Simulation summary

8-formula-unit CaTiO3 perovskite supercell with 1 Ge substituted for Ti, equilibrium P-1 lattice, pseudocubic axes a, b, c from shortest to longest
functional: PBEsol on r2SCAN+rVV10 geometries
remark: not checked against measurements
mean Born effective charge of Ge along a: 5.19 e
mean Born effective charge of Ge along b: 5.13 e
mean Born effective charge of Ge along c: 5.24 e
mean Born effective charge of O along a: -3.02 e
mean Born effective charge of O along b: -3.03 e
mean Born effective charge of O along c: -3.02 e